{"compound": "ScInTa2O8", "space_group": "P2", "method": "r2SCAN meta-GGA", "InTaO4–ScTaO4 mixing energy (P2/c endmembers as reference) [meV/atom]": 3.976}